Formula & Symmetry & System & Method & Remark & Result \\
\hline
Ti$_2$Mo$_8$AlNi & No. 2 & - & HISS & - & density of states within about 0.4 eV of the Fermi energy 0.654 states/eV per atom \\
Mo3W3Sn2 & R-3 & - & DFT (PBEsol) & - & density of states within about 0.4 eV of the Fermi energy 0.545 states/eV per atom; modulus of rigidity (Hill average) 115.1 GPa; isotropic Young's modulus in the Voigt–Reuss–Hill (VRH) scheme 298.8 GPa; elastic constant C$_{11}$ 393.6 GPa; elastic constant C$_{12}$ 164.8 GPa; elastic constant C$_{13}$ 183.7 GPa \\
MnPd5As & P4/mmm & -1% biaxial strain in the (001) plane & DFT (PBEsol) & not the ground state & density of states within about 0.4 eV of the Fermi energy 0.416 states/eV per atom; largest local magnetic moment (spin contribution) 3.954 Bohr magnetons; energy relative to the unstrained structure 2.384 meV per atom; average of the two in-plane principal stresses (tension taken as positive) -2.426 GPa \\
AgPdAu$_2$In & No. 156 & at the lattice parameters of CoPdAu$_2$In & HSE06 hybrid DFT & - & density of states within about 0.4 eV of the Fermi energy 0.276 states/eV per atom \\
CaPdGa & No. 14 & - & DFT (PBEsol) & - & density of states within about 0.4 eV of the Fermi energy 0.413 states/eV per atom; modulus of rigidity (Hill average) 29.26 GPa; isotropic Young's modulus in the Voigt–Reuss–Hill (VRH) scheme 76.15 GPa; Voigt-Reuss-Hill Poisson ratio ν$_{VRH}$ 0.301; isotropic aggregate V$_P$ 4.160 km/s; transverse wave speed c$_T$ in a polycrystalline solid 2.218 km/s \\
V$_2$TiMoS$_8$ & No. 25 & - & PBEsol+SOC & - & density of states within about 0.4 eV of the Fermi energy 0.521 states/eV per atom; largest local magnetic moment (spin contribution) 0.759 Bohr magnetons; largest absolute orbital contribution to an atom's magnetic moment 0.002 Bohr magnetons \\
Sn$_2$Si$_4$C$_5$Ge & No. 25 & - & DFT-LDA & - & density of states within about 0.4 eV of the Fermi energy 0.066 states/eV per atom \\
MoSeTe & No. 6 & (001) biaxial strain, ε = -1% & r2SCAN+D3(BJ) & - & density of states within about 0.4 eV of the Fermi energy 0.262 states/eV per atom; energy relative to the unstrained structure 2.552 meV per atom; average of the two in-plane principal stresses (tension taken as positive) -1.737 GPa \\
Sn$_6$Ge$_5$Si & No. 156 & - & rSCAN & - & density of states within about 0.4 eV of the Fermi energy 0.154 states/eV per atom \\
HfZr$_2$NbO$_8$ & No. 139 & - & LAK & doubtful: a missing or small moment may come from starting with too little spin, or none & density of states within about 0.4 eV of the Fermi energy 0.403 states/eV per atom \\
SrPdIn$_3$Ga & No. 8 & uniaxially strained by -1% along [010] & r2SCAN meta-GGA & - & density of states within about 0.4 eV of the Fermi energy 0.366 states/eV per atom \\
Hf$_2$ZrPd$_4$Ge$_2$Si$_2$ & No. 71 & - & r2SCAN meta-GGA & - & density of states within about 0.4 eV of the Fermi energy 0.297 states/eV per atom \\